Simulation summary

Within ωB97X-D3(BJ), gaseous Sc(SH) (name: (sulfanyl)scandium) (remark: a ground state's spin is unsure) is found to have a Sc-S distance of 2.356 Å.